[LDA] In3Sb2 (P-3m1, trigonal): lowest optical-branch frequency at the BZ center (negative for an imaginary mode) = 52.16 cm^-1
[HSE06] LaYPdZn (F-43m, cubic): lowest optical-branch frequency at the BZ center (negative for an imaginary mode) = 42.25 cm^-1
[SevenNet-l3i5 (machine-learned potential)] open-framework Si (Si24) (Cmcm), +0.8% uniaxial strain along [010]: lowest optical-branch frequency at the BZ center (negative for an imaginary mode) = 58.24 cm^-1
[PET-OMAD-S (machine-learned potential)] ReIr5 (Cmmm), +3% biaxial strain in the (001) plane, other dimensions held: lowest optical-branch frequency at the BZ center (negative for an imaginary mode) = 59.56 cm^-1
[PBEsol] BaV2PdO8 (P-3, trigonal), +2% biaxial strain in the (11-20) plane, other dimensions held: lowest optical-branch frequency at the BZ center (negative for an imaginary mode) = 53.99 cm^-1, mean electronic dielectric constant ε∞ = 5.595, n∞ (orientational average) = 2.365
[r2SCAN+D3(BJ)] HfOHI (R-3m, rhombohedral): lowest optical-branch frequency at the BZ center (negative for an imaginary mode) = 53.44 cm^-1
[SevenNet-l3i5 (machine-learned potential)] KRuF6 (R-3, rhombohedral): lowest optical-branch frequency at the BZ center (negative for an imaginary mode) = 58.44 cm^-1
[PBEsol] PtCu2Al (Pmm2, orthorhombic): lowest optical-branch frequency at the BZ center (negative for an imaginary mode) = 99.95 cm^-1, λep = 0.250, electron mean free path at 300 K = 15.75 nm
[r2SCAN] SrS2 (Immm, orthorhombic): lowest optical-branch frequency at the BZ center (negative for an imaginary mode) = 116.7 cm^-1
[PET-OMat-S (machine-learned potential)] GaAl4N2P3 (I-4m2, tetragonal), -0.8% biaxial strain in the (001) plane: lowest optical-branch frequency at the BZ center (negative for an imaginary mode) = 90.29 cm^-1
[vdW-DF3-opt1] HfAuSn (F-43m, cubic): lowest optical-branch frequency at the BZ center (negative for an imaginary mode) = 122.9 cm^-1
[r2SCAN] wurtzite AlN (P63mc): lowest optical-branch frequency at the BZ center (negative for an imaginary mode) = 249.4 cm^-1, mean κ_lat (T = 300 K) = 334.3 W/m-K, κph(300 K) perpendicular to the c axis = 346.7 W/m-K, c-axis lattice thermal conductivity at 300 K = 309.5 W/m-K, κl,avg (300 K, no isotope scattering) = 334.7 W/m-K [measured: thermal conductivity 285 W/(m K) (hexagonal), thermal conductivity 180 W/(m K) (substrate ceramic)]